Calculations on a substitutional P impurity at the Mo site in 2H-molybdenum ditelluride with HSE06 yield a distance from the P atom to its nearest neighbour, Te (charge +1) of 2.60 Å, a displacement of the P atom from the lattice site (charge +1) of 1.10 Å, a distance from the P atom to its nearest neighbour, Te (charge 0) of 2.60 Å, a displacement of the P atom from the lattice site (charge 0) of 1.06 Å, a distance from the P atom to its nearest neighbour, Te (charge -1) of 2.60 Å and a displacement of the P atom from the lattice site (charge -1) of 1.04 Å.